crystal; symmetry; system; method; remark; result
a-InGaZnO (In:Ga:Zn = 10:1:1); -; O atom (bonded to 3 In and 1 Zn at 2.04 to 2.26 Å), pristine, quenched model 4; LAK on r2SCAN geometries; "such values missed their lab check; a learned potential made the glass"; electric quadrupole coupling constant C_Q of the O-17 nucleus 1.56 MHz
zinc blende GeSi; F-43m, no. 216; substitutional Ta impurity at the Ge site (TaGe), ordered model, q = -1, spin moment 2 μB; DFT (PBEsol); from a small supercell, whose images affect the defect strongly; "interatomic separation r(Ta-Si) for the 4 Si atoms closest to Ta 2.47 Å; k_stretch(Ta–Si) for the 4 nearest Si atoms 10.2 eV/Å²"
pseudomorphically strained Nb thin film on an adsorbate-free cubic TaN(100) substrate; -; -; r2SCAN+rVV10; "this method missed its lab check on wetting; includes a change of the substrate itself; a soft, vacancy-free slab, unlike the real crystal; the slab's layers can slide, which moves energies by 0.2 eV"; energy change per atom on transferring metal from its unstrained bulk to monolayer 3 -0.08 eV
W(110) without adsorbates; -; one impact of a neutral 25 eV Ar atom, incident along the normal, on a line that passes 0.87 Å from W at the top and 0.84 Å from W 2.1 Å below the top, slab at 0 K, at the moment of the greatest force on the projectile; r2SCAN meta-GGA; "not checked against measurements; one trajectory, not a mean"; relative potential energy (reference: substrate at rest, projectile far from the surface) 16.57 eV
nitrogen substituting for oxygen in amorphous indium zinc oxide with In:Zn = 1:3; -; O site, pre-defect nearest-neighbor distances 1.93 Å (Zn), 1.96 Å (Zn), 2.17 Å (In), 2.19 Å (Zn); r2SCAN meta-GGA; "a learned potential made the glass; not checked against measurements, and a related check on crystals missed; a single hole may be bound too weakly; one site in one model"; effective U parameter (correlation energy) -0.01 eV
a-Al2O3 slab with 7.2 surface OH per nm²; -; "reaction [C2H3O2]* + Mo(PhEt)2 → [C2H3O2]Mo(PhEt)* + PhEt (Mo(PhEt)2 = bis(ethylbenzene)molybdenum) at a full inhibitor layer of acetic acid (bound by AcOH + OH* → C2H3O2* + H2O; 5.4 per nm²), 1.11 nm² surface unit cell"; rev-vdW-DF2//r2SCAN+rVV10; "not checked against measurements; an unconfirmed saddle; one patch of a glass that a learned potential made; the reference layer relaxed to a lower form; the slab has a lower form"; "saddle-point energy relative to the isolated reactants 0.79 eV; energy barrier with respect to the adsorbed state 1.46 eV"
α-cristobalite SiO2(101) with 4.9 single silanols per nm²; -; "surface O atom (bonded to H and Si, and to Hf of the adsorbate; level with the adsorbate-free surface's top heavy atom) beside the adsorbed product of the step O-Hf(NEtMe)3* + H2 → O-HfH(NEtMe)2* + HNEtMe (earlier: Hf(NEtMe)4 binds at O-H and loses NEtMe as HNEtMe), coverage 0.61 per nm²"; r2SCAN on r2SCAN+rVV10 geometries; the product may have lower forms; "net Bader charge of the oxygen atom in the ground state -1.47 e; Bader atomic charge q(O) in the core-hole final state, hole charge counted -1.05 e"
clean (111) facet of Cu; -; "reaction Ru(tmm)(CO)3 → Ru(CO)3* + tmm* (Ru(tmm)(CO)3 = tricarbonyl(trimethylenemethane)ruthenium) at a full inhibitor layer of 1-hexyne (bound by BuCCH → C6H9* + ½ H2; 6.1 per nm²), 1.48 nm² surface unit cell"; rev-vdW-DF2//r2SCAN+rVV10; "not checked against measurements; from a constrained structure, not a true saddle; the inhibitors move aside, over an unknown barrier"; "saddle-point energy relative to the isolated reactants 4.40 eV; energy barrier with respect to the adsorbed state 4.64 eV; ΔETS, inhibited minus uninhibited surface, each at its best site 4.41 eV"
monoclinic ZrO2; P21/c; C on O's site, charge +1, spin 1/2, on the O site with 3 Zr at a mean 2.09 Å, about C1 symmetry, nucleus: Zr with 6 O at 2.08 to 2.26 Å and 1 C at 2.29 Å, 2.29 Å from the atom with the most spin; DD-PBE0 on HSE06 geometries; this charge is never the stable one; "CQ(⁹¹Zr) -54.2 MHz; integrated spin magnetization in the atom's Voronoi volume 0.013 electrons"
O vacancy with added F near the amorphous SiO2/amorphous InGaZnO4 interface (model 2); -; a-InGaZnO4 side of interface 1, d = 6.6 Å; HISS; "one site in one model; a nearby site is lower; a lower state of another sort isn't counted; a lower structure may be missing; not checked against measurements"; "passivation energy with respect to molecular F2 for EF at midgap of amorphous InGaZnO4 (exothermic < 0) -4.21 eV; reaction energy for passivating the defect with HF and liberating 1/2 H2, Fermi level at the middle of the amorphous InGaZnO4 band gap (exothermic negative) -1.17 eV"
a-InGaZnO (In:Ga:Zn = 1:1:2); -; "Zn atom (bonded to 5 O and 1 H; to 5 O without the defect; 1.86 Å from the defect) at interstitial H (charge -1; as H on metal; nearest metals Zn at 1.7 Å, Zn at 1.9 Å, In at 2.2 Å, Zn at 2.7 Å and Ga at 3.5 Å)"; LAK on r2SCAN geometries; "such values missed their lab check; a learned potential made the glass; usually not the lowest form at this charge"; ⁶⁷Zn quadrupole coupling constant (C_Q) 21.9 MHz
lone palladium (Pd) atom on free-standing pristine monolayer 1H-MoS2, lattice stretched 6% in both in-plane directions; -; where the adatom comes to rest; r2SCAN+rVV10; this method missed its lab check; distance of the atom from the monolayer mid-plane 2.68 Å
Si–C bond cleavage by aqueous OH⁻ in the low-k organosilicate cluster model SiF3-CH3; -; extra explicit waters: 4, etchant: 1 M, mechanism: associative; LC-ωPBE-D3(BJ)/SMD//B3LYP-D4; this method missed its lab check; "Δ‡G at 25 °C (greatest increase from the reactants or any preceding local minimum) 133.2 kJ mol⁻¹; log10 of the Eyring rate constant per bond (s⁻¹) at 25 °C and 1 M etchant -10.5"
isolated slab of 10 cation layers cut parallel to the (010) plane of β-Ga2O3 (space group C2/m); -; Miller indices referred to a 12.2 × 3.0 × 5.8 Å cell, 7 H2O adsorbed per 69 Å² surface cell on each side; r2SCAN+rVV10; not checked against measurements; "surface stress fxx (x along the 5.81 Å cell edge, tensile > 0) -0.52 N/m; tension-positive surface stress at right angles to the cell's 5.81 Å side -0.84 N/m; absolute in-plane shear surface stress parallel to the 5.81 Å cell edge 0.34 N/m"
gas-phase dissociation GeH2MeCl → GeHMeCl + H; -; -; B2GP-PLYP-D3(BJ)//ωB97X-D3(BJ); not checked against measurements; D_0 3.46 eV
amorphous In-Ga oxide (In:Ga = 1:5); -; "O atom (neighbours Ga at 1.98 Å (which has 4 O), Ga at 2.09 Å (4 O), In at 2.14 Å (6 O), In at 2.28 Å (5 O); 2.52 Å from the defect) at an O vacancy holding two H (charge 0; as two H on metals; the missing O was bonded to 1 In and 3 Ga; nearest metals Ga at 2.1 Å, Ga at 2.1 Å, In at 2.3 Å, Ga at 2.8 Å and In at 3.5 Å)"; LAK ΔSCF on r2SCAN geometries; "not checked against measurements; a learned potential made the glass"; core-electron binding energy shift ΔCEBE of O 1s from the O mean in the defect-free film -0.60 eV
a-InGaZnO (In:Ga:Zn = 5:1:3); -; "O atom (bonded to 2 In and 2 Zn; 3.36 Å from the defect) at an O vacancy holding one H (charge +1; as H on metal; the missing O was bonded to 3 In and 1 Zn; nearest metals Zn at 1.6 Å, In at 2.1 Å, In at 2.6 Å, Zn at 3.0 Å and In at 3.0 Å)"; LAK on r2SCAN geometries; "such values missed their lab check; a learned potential made the glass"; electric quadrupole coupling constant C_Q of the O-17 nucleus 1.27 MHz
gas-phase reaction IrBr3 + NH3 → IrBr2(NH2) + HBr; -; -; CCSD(T)//PBE0-D3(BJ); "not checked against measurements; a ground state's spin is unsure; the program warned about an electronic state; the products need a change of spin; the barrier from the reactants' complex may be much higher"; apparent enthalpy barrier of the single step at 298 K, relative to infinitely separated reactants -3.7 kJ mol⁻¹
polar orthorhombic (Pca21) HfO2 with Nd on 6.25% of the cation sites and compensating vacancies on 1.56% of the O sites; -; (111) film at -2% biaxial strain, one quasi-random Hf30Nd2O63 cell, single domain, axis 1 the long one and 3 along the polarization as counted from fluorite; r2SCAN+rVV10; not checked against measurements; "piezoelectric stress constant e33 -1.58 C/m²; piezoelectric stress constant e31 -1.09 C/m²; piezoelectric stress constant e32 -1.56 C/m²; piezoelectric stress constant e15 -0.06 C/m²; piezoelectric stress constant e24 0.65 C/m²"
reaction RhCp(CO)* → Rh(CO)* + (Cp)* on Al/Rh-terminated RhAl(110); -; -; harmonic transition-state theory on optB88-vdW//rev-vdW-DF2; the same calculation in rev-vdW-DF2 missed its lab check on barriers; "200 °C forward rate constant, log10(k/s⁻¹) 4.9; 300 °C forward rate constant, log10(k/s⁻¹) 6.3; 400 °C forward rate constant, log10(k/s⁻¹) 7.4; log10 kb (s⁻¹ per site, unit coverages) at 300 °C 11.2"
bare C54-TiSi2(001); -; butanal adsorbed, 1.57 nm² cell; r2SCAN+rVV10; "the adsorbed molecule has a nearly broken bond; the slab has a lower form"; "shift in the slab cell's dipole moment caused by adsorption (positive end towards vacuum counted as positive) 0.16 e Å; Δφ on adsorption -0.20 eV; zero-point energy correction to the adsorption energy 0.05 eV; harmonic adsorption entropy at 250 °C and 1 bar -203 J/(mol K)"
stack of α-In2Se3 (fourfold side down), α-In2Se3 (fourfold side up) and α-In2Se3 (fourfold side down) (bottom to top) in AbBcA BaCcB CaAbC stacking; -; sites labeled bottom to top, uppercase for anions and lowercase for cations; DFT-LDA; not checked against measurements; "valence-band maximum (VBM) vs. vacuum above the slab -6.394 eV; CBM energy referenced to the top-surface vacuum level -6.054 eV"
aqueous conversion of [Ce(C2H4O2)(OH)(H2O)7]³⁺ (capped square antiprismatic, singlet, ligand bound by 1 carboxyl O, protonated at carboxyl O) to [Ce(C2H3O2)(H2O)8]³⁺ (capped square antiprismatic, singlet, ligand bound by 1 carboxyl O); -; "balanced by liquid water; ligand, in any protonation state: acetate"; PBE0-D3(BJ)/SMD//B3LYP-D4 with no outer waters; not checked against measurements; standard Gibbs free energy change at 25 °C -3.1 kJ mol⁻¹
isolated slab with 8 metal-atom layers built from bulk P42/nmc HfO2 in the (112) orientation; -; Miller indices referred to a 3.6 × 3.6 × 5.2 Å cell, 5 H2O adsorbed per 36 Å² surface cell on each side; LDA on r2SCAN+rVV10 geometries; "the same calculation in r2SCAN+rVV10 missed its lab check; the film left that phase as it relaxed, and what it became depends on the search"; adsorption energy per H2O relative to the bare film (negative if favorable) -1.715 eV
InGaZnO4 (amorphous); -; "Zn atom (bonded to 4 O; 2.76 Å from the defect) at interstitial H (charge -1; as H on metal; nearest metals In at 1.9 Å, In at 2.2 Å, Ga at 2.6 Å, Ga at 2.6 Å and Zn at 2.8 Å)"; r2SCAN meta-GGA; "not checked against measurements; a learned potential made the glass; usually not the lowest form at this charge; without the cell's charged background, about 0.2 eV higher per unit of positive charge; with the core hole its sign may differ"; "initial-state Zn 1s core-level shift (CLS) from the mean Zn binding energy in the defect-free film 0.05 eV; initial-state contribution to the Zn 1s binding energy shift, referenced to the same atom with no defect present 0.00 eV"
lithium metal; Fm-3m, no. 225; no grain boundaries, completely diffuse surface scattering, orientation average; r2SCAN + a Boltzmann size-effect model; -; "ρ_film (5 nm, 295 K) 18.2 μΩ cm; ρ_film (10 nm, 295 K) 13.6 μΩ cm; ρ_film (20 nm, 295 K) 11.1 μΩ cm; ρ_film (50 nm, 295 K) 9.62 μΩ cm"
gas-phase dissociation FeCpCl(CO)2⁻ → FeCp(CO)2⁻ + Cl; -; -; ωB97M-V//ωB97X-D3(BJ); "not checked against measurements; far from the other functionals; the double hybrid and the other functionals disagree"; energy of dissociation at 0 K 3.39 eV
Mo(110) + 3.6 F nm⁻² (terrace); -; etch step *MoF4 + *F → MoF5(g) (the Mo is an adatom, and takes F from the terrace), surface unit cell of 1.12 nm²; RPBE//r2SCAN+rVV10; not checked against measurements; energy of reaction to the adsorbed products, desorption energy not included 0.55 eV
freestanding anatase-phase (I41/amd) TiO2 nanosheet with (100) faces and 8 cation layers; -; 2 by 1 cell, each surface having taken up 7 HF for every 72 Å²; r2SCAN+rVV10; "the same calculation in HSE06 missed its lab check; some molecules are loosely bound and turn easily; sensitive to the arrangement of H; the k-mesh can miss a band edge"; bulk-referenced ionization potential (average of the two surfaces) 8.47 eV
tungsten carbide; P-6m2, no. 187; randomly placed Cl atoms on C sites, C-site fraction 6%, overall site fraction 2.9/100; r2SCAN on PBEsol geometries; -; N(EF) 0.13 states/(eV atom)
NH2/H-terminated Si(100)-(2×1) (one of each per dimer, all NH2 on the same side of the dimer row); -; "surface N atom (bonded to 2 H and Si, and to Al of the adsorbate; donating an H bond to N; 0.1 Å below the adsorbate-free surface's top heavy atom) beside intact adsorbed AlCl3, coverage = 0.85/nm2"; r2SCAN+rVV10; -; "minimum bond distance r_min(N–H) 1.02 Å; largest bond length d(N–H) 1.04 Å; d_N-Si 1.86 Å; N–Al bond length to the adsorbate 1.95 Å; H-to-acceptor separation in the H bond donated to nitrogen 2.17 Å"
pair of neutral Ne and Ga atoms in vacuum; -; state: lowest found, energy reference: free atoms; scalar-relativistic Hartree-Fock; not checked against measurements; "interaction potential at an internuclear distance of 0.45 Å 844.3 eV; interaction potential at an internuclear distance of 0.5 Å 619.5 eV; interaction potential at an internuclear distance of 0.6 Å 355.2 eV; interaction potential at an internuclear distance of 0.7 Å 219.2 eV; interaction potential at an internuclear distance of 0.8 Å 136.3 eV; interaction potential at an internuclear distance of 0.9 Å 82.47 eV"